Computed values

Calculations on the aqueous cleavage of the Si-Si bond of SiH2(OH)-SiH2BH3⁻ (a cluster model of boron-doped silicon) by F⁻ (3 further explicit waters, etchant at 1 mol/L, associative path) with DLPNO-CCSD(T)/CBS//B3LYP-D4 plus ωB97M-V/SMD solvation (remark: this method missed its lab check; continuum solvation is poor at so high a charge) yield a ΔG of the reactant complex vs. separated reactants (25 °C) of 32.5 kJ/mol, a relative Gibbs energy of TS1 (Si-F formation, 25 °C, separated reactants taken as zero) of 76.6 kJ/mol, a relative Gibbs energy of the intermediate adduct (25 °C, separated reactants taken as zero) of 58.4 kJ/mol, a Gibbs free energy of TS2 (Si–Si cleavage with 2 H transfers) relative to the separated reactants at 25 °C of 130.6 kJ/mol and a Gibbs free energy change from the separated reactants to the product complex at 25 °C of -66.2 kJ/mol.

Calculations on palladium substituting for lanthanum (Pd_La) in hexagonal lanthanum oxide (with the pure elements as reservoirs) with rev-vdW-DF2 with HSE06 band edges (remark: not checked against measurements) yield a formation energy with the Fermi level at midgap of 7.65 eV and a most stable charge state with the Fermi level at midgap of -1 e.

Calculations on MoCl5 adsorbed on a full inhibitor layer of thiophene (bound by thiophene → C4H4S*; 2.7 per nm²) on pristine W(110) (1.48 nm² cell) with rev-vdW-DF2//r²SCAN+rVV10 (remark: not checked against measurements; the adsorbed precursor is ionized, so this holds only at about one per cell) yield a molecular E_ads, negative for exothermic adsorption of -1.49 eV.

Calculations on a surface O atom (bonded to H and Si, and to Mo of the adsorbate; level with the adsorbate-free surface's top heavy atom) beside the adsorbed product of the step O-MoCl2(OH)2* + H2O → O-MoCl(OH)3* + HCl (earlier: MoCl5 binds at O-H and loses Cl as HCl, then H2O replaces the grafted group's Cl with OH, releasing HCl (twice)) on SiO2(101) (α-cristobalite, single SiOH: 4.9 nm⁻²) (coverage 0.61 per nm²) with r²SCAN on r²SCAN+rVV10 geometries (remark: the product may have lower forms) yield a Q_Bader of O (ground state) of -1.48 e and a final-state partial charge on O from Bader analysis, including the charge of the core hole of -0.89 e.

Calculations on interstitial C in C [Fd-3m] (charge +1, spin 1/2, about D2 symmetry, nucleus: C with 4 C at 1.55 to 1.58 Å, 2.57 Å from the atom with the most spin, mean of 4 alike) with PBEsol on HSE06 geometries yield an isotropic HFCC for ¹³C of 3.81 MHz, a b(¹³C) (where A∥ = a + 2b) of 0.86 MHz and a local spin population from Voronoi analysis of 0.005 electrons.

Calculations on Cr_Ti at an edge ⟨a⟩ dislocation with a prismatic glide plane in Ti (titanium) [P6_3/mmc] (Burgers vector 1/3⟨11-20⟩, line along [0001], glide plane (1-100), one defect per 9.2 Å of line) with DFT (PBEsol) yield a distance between Cr and its closest neighboring atom at the core of 2.33 Å, a Loewdin partial charge of the chromium atom at the dislocation core of 0.03 e, a distance from the dislocation core center to the most stable site of 1.4 Å and an excess Voronoi volume of its most stable site in the clean dislocation core of -4.4 %.

With HSE06 on r²SCAN geometries, we obtain for 3C-SiC (F-43m) containing 3.0×10²¹ cm⁻³ of substitutional P_C (6.25% of the C sublattice) (periodic array of neutral dopants, at the undoped r2SCAN lattice, no spin-orbit coupling) (remark: not checked against measurements) an impurity scattering potential for electrons (rms matrix element times cell volume) at q = 1.44 Å⁻¹ and 0.00 eV from the conduction band edge of 75 eV Å³.

Calculations on an O vacancy near the interface of HfO2/SiO2 on Si(001) (0.1 Å into the amorphous SiO2 from interface 1, the upper (001) face of Si against SiO2, at a site bonded to 2 Si) with HSE06 hybrid DFT (remark: one site in one model; this method missed its lab check) yield a Fermi-contact term A_iso for Si-29, atom of highest spin density, q = -1 of -437.8 MHz.

With transition-state theory on optB88-vdW//r²SCAN+rVV10, we obtain for the reaction N-H* + Ru(PhEt)(Et-chd) → N-Ru(Et-chd)(PhEt·H)* (Ru(PhEt)(Et-chd) = (1-ethyl-1,4-cyclohexadiene)(ethylbenzene)ruthenium) at a full inhibitor layer of acetylacetone (enol) (bound by Hacac + NH2* → C5H7O2* + NH3; 3.4 per nm²), less one molecule per cell, on non-crystalline Si3N4 with 4.3 surface NH2 and 4.3 surface NH per square nanometer (1.16 nm² cell, gas at 10 Pa) (remark: not checked against measurements; a higher saddle may lie on the way; its edge-sharing tetrahedra may be unusually reactive; one patch of a glass that a learned potential made; the product can fall back, so it assumes a further step that takes 1 s; the slab has a lower form; with estimated vibrations) a log10 of net reaction events per site per second at 150 °C, disregarding competing reactions of -33.2, a log10 of net reaction events per site per second at 250 °C, disregarding competing reactions of -29.8 and a log10 of net reaction events per site per second at 350 °C, disregarding competing reactions of -27.6.

With transition-state theory on r²SCAN+rVV10, we obtain for aniline adsorbed on bare Mo(110) (1.12 nm² cell, gas at 10 Pa) a log10 θeq of the intact molecule at 250 °C, neglecting reactions of 0.0.

With ωB97X-D3(BJ), we obtain for gaseous RhH(CO)4⁺ (doublet, cation of: tetracarbonylhydridorhodium) a Hirshfeld charge on Rh of 0.38 e, a Hirshfeld charge on H of -0.01 e, a sum of the C and O Hirshfeld charges in each carbonyl ligand of 0.16 e, a Hirshfeld spin population on the Rh atom of 0.76, a Hirshfeld spin population on the H atom of 0.00 and a lowest CO ligand spin population (Hirshfeld) of 0.02.

Calculations on bis(cyclopentadienyl)ruthenium adsorbed on a full inhibitor layer of ethanol (bound by EtOH → C2H5O* + ½ H2; 5.7 per nm²), less one molecule per cell, on pristine Ru(0001) (1.57 nm² cell, gas at 10 Pa) with transition-state theory on optB88-vdW//r²SCAN+rVV10 (remark: not checked against measurements; with estimated vibrations) yield a log10 θeq of the intact molecule at 250 °C, neglecting reactions of -5.9.